Ta2ZrSi6 (C222) was studied in r2SCAN meta-GGA, where its density ρ equals 7.622 g/cm³, its average nearest-neighbor distance equals 2.590 Å, its unit-cell edge length a equals 4.866 Å, its length of lattice vector b equals 8.354 Å, its lattice constant c equals 6.664 Å and its mean Zr-site bond distance (CN = 10) equals 2.747 Å.
Within r2SCAN meta-GGA, LaCuO2 (Pmma) is found to have a density ρ of 6.009 g/cm³, an average nearest-neighbor distance of 2.111 Å, a unit-cell edge length a of 5.152 Å, a length of lattice vector b of 5.036 Å, a lattice constant c of 4.995 Å and an average distance from the O site to its first coordination shell of 2.297 Å.
Within r2SCAN+D3(BJ), monoclinic Ga2Te2S3 (C2/m, no. 12) is found to have a density ρ of 4.515 g/cm³, an average nearest-neighbor distance of 2.455 Å, a unit-cell edge length a of 13.03 Å, a length of lattice vector b of 3.760 Å, a lattice constant c of 9.036 Å and a β (conventional cell) of 125.4 °.
Within r2SCAN meta-GGA, rhombohedral In3ScO6 (R-3, no. 148) is found to have a density ρ of 6.280 g/cm³, an average nearest-neighbor distance of 2.107 Å, a unit-cell edge length a of 9.105 Å, a lattice constant c of 10.73 Å and a mean In-site bond distance (CN = 6) of 2.202 Å.
Within HSE06 hybrid DFT, monoclinic ordered Sc0.25In0.25Ga0.5N (Cm, no. 8) is found to have a density ρ of 6.871 g/cm³, an average nearest-neighbor distance of 2.120 Å, a unit-cell edge length a of 10.28 Å, a length of lattice vector b of 3.115 Å, a lattice constant c of 5.442 Å and a β (conventional cell) of 99.79 °.
tetragonal Hf2Ti2C3 (I4/mmm, no. 139) was studied in r2SCAN meta-GGA, where its density ρ equals 8.920 g/cm³, its average nearest-neighbor distance equals 2.178 Å, its unit-cell edge length a equals 4.541 Å, its lattice constant c equals 8.826 Å and its mean Ti-site bond distance (CN = 4) equals 2.238 Å.
rhombohedral LaScN2 (R3m, no. 160) was studied in r2SCAN meta-GGA, where its density ρ equals 5.947 g/cm³, its average nearest-neighbor distance equals 2.428 Å, its unit-cell edge length a equals 3.451 Å, its lattice constant c equals 68.82 Å and its mean La-site bond distance (CN = 6) equals 2.563 Å.
Within HSE06 hybrid DFT, orthorhombic PbLu2O4 (Cmcm, no. 63) is found to have a density ρ of 10.08 g/cm³, an average nearest-neighbor distance of 2.242 Å, a unit-cell edge length a of 3.339 Å, a length of lattice vector b of 10.97 Å, a lattice constant c of 11.18 Å and a mean bond length at the Pb site for 6-fold coordination of 2.650 Å.
rhombohedral Y3Ag4InO8 (R-3m, no. 166) was studied in DFT (PBEsol), where its density ρ equals 6.174 g/cm³, its average nearest-neighbor distance equals 2.087 Å, its unit-cell edge length a equals 6.888 Å, its lattice constant c equals 18.48 Å and its average distance from the O site to its first coordination shell equals 2.039 Å.
Within r2SCAN meta-GGA, cubic CdAu2Sn (Fm-3m, no. 225) is found to have a density ρ of 12.69 g/cm³, an average nearest-neighbor distance of 2.983 Å, a unit-cell edge length a of 6.890 Å and a mean Cd-site bond distance (CN = 8) of 2.983 Å.
Within DFT (PBEsol), tetragonal WCo8 (I4/mmm, no. 139) is found to have a density ρ of 11.23 g/cm³, an average nearest-neighbor distance of 2.426 Å, a unit-cell edge length a of 7.445 Å, a lattice constant c of 3.497 Å and a mean W-site bond distance (CN = 12) of 2.511 Å.
Within r2SCAN meta-GGA, monoclinic La3Fe6Si2Ge (C2/m, no. 12) is found to have a density ρ of 6.386 g/cm³, an average nearest-neighbor distance of 2.513 Å, a unit-cell edge length a of 7.168 Å, a length of lattice vector b of 12.42 Å, a lattice constant c of 5.674 Å and a β (conventional cell) of 114.9 °.
Within HSE06 hybrid DFT, SrPbO3 (I4/mcm) is found to have a density ρ of 7.805 g/cm³, an average nearest-neighbor distance of 2.235 Å, a unit-cell edge length a of 5.838 Å, a lattice constant c of 8.561 Å and a mean bond length at the Sr site for 8-fold coordination of 2.762 Å. Experiment gives SrPbO3 (perovskite, Pnma) a density of 7.828 g/cm³ (from unit-cell volume).
monoclinic Ca3Hf2ZrBi6 (C2/m, no. 12) was studied in r2SCAN meta-GGA, where its density ρ equals 8.447 g/cm³, its average nearest-neighbor distance equals 3.052 Å, its unit-cell edge length a equals 7.460 Å, its length of lattice vector b equals 12.92 Å, its lattice constant c equals 7.838 Å and its β (conventional cell) equals 108.5 °.
cubic NbRuNiAl (F-43m, no. 216) was studied in r2SCAN meta-GGA, where its density ρ equals 8.266 g/cm³, its average nearest-neighbor distance equals 2.633 Å, its unit-cell edge length a equals 6.080 Å and its mean Nb-site bond distance (CN = 8) equals 2.633 Å.
Ca2In4S7O (R3m) was studied in r2SCAN meta-GGA, where its density ρ equals 4.014 g/cm³, its average nearest-neighbor distance equals 2.500 Å, its unit-cell edge length a equals 7.642 Å, its lattice constant c equals 19.14 Å, its mean bond length at the O site for 4-fold coordination equals 2.318 Å and its mean bond length at the S site for 4-fold coordination equals 2.645 Å.
Within r2SCAN meta-GGA, orthorhombic ordered Mg0.25Cd0.75Te (Amm2, no. 38) is found to have a density ρ of 5.188 g/cm³, an average nearest-neighbor distance of 2.820 Å, a unit-cell edge length a of 4.626 Å, a length of lattice vector b of 9.241 Å, a lattice constant c of 13.05 Å and a mean bond length at the Cd site for 4-fold coordination of 2.839 Å.
Within r2SCAN meta-GGA, orthorhombic CdHg2STe2 (C222, no. 21) is found to have a density ρ of 7.729 g/cm³, an average nearest-neighbor distance of 2.745 Å, a unit-cell edge length a of 4.551 Å, a length of lattice vector b of 7.540 Å, a lattice constant c of 10.03 Å and a mean Hg-site bond distance (CN = 4) of 2.760 Å.
Within r2SCAN meta-GGA, trigonal AlSiO3 (P-31m, no. 162) is found to have a density ρ of 3.186 g/cm³, an average nearest-neighbor distance of 1.708 Å, a unit-cell edge length a of 4.712 Å, a lattice constant c of 5.587 Å and a mean Si-site bond distance (CN = 3) of 1.662 Å.
cubic HfPdAuGa (F-43m, no. 216) was studied in r2SCAN meta-GGA, where its density ρ equals 13.48 g/cm³, its average nearest-neighbor distance equals 2.805 Å, its unit-cell edge length a equals 6.478 Å and its mean Au-site bond distance (CN = 8) equals 2.805 Å.
Within r2SCAN meta-GGA, Al4N2PAs (I-4) is found to have a density ρ of 3.338 g/cm³, an average nearest-neighbor distance of 2.051 Å, a unit-cell edge length a of 4.993 Å, a lattice constant c of 9.652 Å and a mean bond length at the Al site for 2-fold coordination of 1.944 Å.
Within r2SCAN meta-GGA, cubic Cr6AlGe (Pm-3, no. 200) is found to have a density ρ of 7.240 g/cm³, an average nearest-neighbor distance of 2.340 Å, a unit-cell edge length a of 4.553 Å and a mean Cr-site bond distance (CN = 14) of 2.646 Å.
Within r2SCAN meta-GGA, tetragonal RhNiCu (P4mm, no. 99) is found to have a density ρ of 10.29 g/cm³, an average nearest-neighbor distance of 2.525 Å, a unit-cell edge length a of 2.612 Å, a lattice constant c of 10.64 Å and a mean Rh-site bond distance (CN = 12) of 2.611 Å.
PbLaO2Br (I4mm) was studied in r2SCAN meta-GGA, where its density ρ equals 6.832 g/cm³, its average nearest-neighbor distance equals 2.564 Å, its unit-cell edge length a equals 4.103 Å, its lattice constant c equals 13.23 Å and its mean La-site bond distance (CN = 4) equals 2.340 Å.